First-principles data

Within PET-MAD-S 1.6+D3(BJ) (machine-learned potential), Mo2S3Se [P3m1] (+3.6% uniaxial strain along [11-20]) is found to have a mean atomic volume of 18.9 Å³/atom.